r2SCAN+rVV10 run on Na2BaCeSe4 (P2/m, #10) finished: formation enthalpy = -1.78 eV/atom
DFT-r2SCAN run on K2RuF8 (C2/m, #12) finished: formation enthalpy = -2.26 eV/atom
r2SCAN+U run on Mn6TaO12 (R-3, #148) finished: formation enthalpy = -2.14 eV/atom
r2SCAN+U run on TlNp2Cl7 (C2/m, #12) finished: formation enthalpy = -2.14 eV/atom